{"compound": "tetragonal Cs5GdTe4", "space_group": "No. 82", "method": "DFT-PBE", "maximum on-site magnetic moment [μB]": 6.96, "magnetic polarization J [T]": 0.13, "FM stabilisation energy against the most favourable competing order [meV per magnetic atom]": 0.0}